crystal, space group, case, theory, remark, result
orthorhombic MnPd₁₁, #71, spins ferromagnetic, mBEEF, -, electronic density of states near the Fermi level (within about 0.4 eV) 1.045 states/eV per atom; spin polarization ratio near the Fermi energy -22.40 %; maximum site-projected spin moment 4.194 μ_B
HfSn3S5Te3, P3m1, -, HSE06+D3(BJ), -, electronic density of states near the Fermi level (within about 0.4 eV) 0.145 states/eV per atom
monoclinic Y₄In₂O, #11, +2% biaxial strain in the (001) plane, PBEsol, -, electronic density of states near the Fermi level (within about 0.4 eV) 0.692 states/eV per atom; total energy per atom referenced to zero strain 4.682 meV/atom; ⟨σ_∥⟩ (tension positive) 1.396 GPa
hexagonal Zr₃NbSe₈, #187, -, r2SCAN, -, electronic density of states near the Fermi level (within about 0.4 eV) 0.521 states/eV per atom
tetragonal RuAuCd₂In₂, #123, -, r2SCAN+SOC, doubtful, electronic density of states near the Fermi level (within about 0.4 eV) 0.503 states/eV per atom
monoclinic MnAu₈Cu₂, #12, -, PBEsol, -, electronic density of states near the Fermi level (within about 0.4 eV) 0.320 states/eV per atom; spin polarization ratio near the Fermi energy -7.67 %; maximum site-projected spin moment 4.021 μ_B
trigonal Ni₇PtSn₈, #164, "-2.25% uniaxial strain along [1-100], other dimensions held", PBEsol, -, "electronic density of states near the Fermi level (within about 0.4 eV) 0.447 states/eV per atom; total energy per atom referenced to zero strain 5.148 meV/atom; uniaxial stress (+ tensile, − compressive) -4.382 GPa"
rhombohedral In₃Bi₃Se₇S, #160, +2.25% biaxial strain in the (11-20) plane, PBEsol, -, electronic density of states near the Fermi level (within about 0.4 eV) 0.253 states/eV per atom; total energy per atom referenced to zero strain 4.356 meV/atom; ⟨σ_∥⟩ (tension positive) 1.109 GPa
trigonal ordered PtS₀.₂Se₀.₈Te, #156, -, rSCAN, -, electronic density of states near the Fermi level (within about 0.4 eV) 0.344 states/eV per atom
monoclinic Y₂Ni₆AlTl₃, #12, +1% biaxial strain in the (100) plane, r2SCAN, -, electronic density of states near the Fermi level (within about 0.4 eV) 0.825 states/eV per atom; total energy per atom referenced to zero strain 1.127 meV/atom; ⟨σ_∥⟩ (tension positive) 1.105 GPa
monoclinic Pd₈SbP₂, #12, +1.5% biaxial strain in the (100) plane, HSE06, -, electronic density of states near the Fermi level (within about 0.4 eV) 0.306 states/eV per atom
HfZr2TiN4, Pmm2, -, HSEsol, -, electronic density of states near the Fermi level (within about 0.4 eV) 0.295 states/eV per atom
orthorhombic TiNb₂MoS₈, #44, at 1.5 GPa, r2SCAN+rVV10, -, electronic density of states near the Fermi level (within about 0.4 eV) 0.607 states/eV per atom
tetragonal HgInGa₄S₈, #111, on the lattice of HgInGa4Se8, BEEF-vdW, -, electronic density of states near the Fermi level (within about 0.4 eV) 0.244 states/eV per atom
Hf4SiC3, P63/mmc, -, PBEsol, doubtful, electronic density of states near the Fermi level (within about 0.4 eV) 0.199 states/eV per atom
orthorhombic HfTa₂C, #38, -, PBEsol, -, electronic density of states near the Fermi level (within about 0.4 eV) 0.447 states/eV per atom; total energy with respect to the Cmmm configuration with 67% unlike-atom pairs 138.0 meV/atom
orthorhombic Fe₅Pd₆Ge, #71, on the lattice of Fe5Ni6Ge, r2SCAN, -, electronic density of states near the Fermi level (within about 0.4 eV) 0.483 states/eV per atom; spin polarization ratio near the Fermi energy -47.28 %; maximum site-projected spin moment 2.941 μ_B
monoclinic SnSi₆C₃Ge₄, #8, +0.75% uniaxial strain along [100], PBEsol, -, electronic density of states near the Fermi level (within about 0.4 eV) 0.190 states/eV per atom
trigonal HfNbCS, #164, -, LDA, -, electronic density of states near the Fermi level (within about 0.4 eV) 0.335 states/eV per atom
triclinic HfTi₂Si₃, #2, -, LDA, -, electronic density of states near the Fermi level (within about 0.4 eV) 0.437 states/eV per atom
tetragonal Fe₇Au₉, #139, on the lattice of Fe7Pd9, r2SCAN, -, electronic density of states near the Fermi level (within about 0.4 eV) 0.969 states/eV per atom; spin polarization ratio near the Fermi energy -20.00 %; maximum site-projected spin moment 3.128 μ_B
monoclinic TiWNi₂Si₂, #11, at 7.5 GPa, vdW-DF3-opt2, -, electronic density of states near the Fermi level (within about 0.4 eV) 0.609 states/eV per atom
orthorhombic CdPbAs₂, #40, -, WC, -, electronic density of states near the Fermi level (within about 0.4 eV) 0.202 states/eV per atom
Ni3P-type Ta₃Ge, -, -, r2SCAN, -, electronic density of states near the Fermi level (within about 0.4 eV) 0.598 states/eV per atom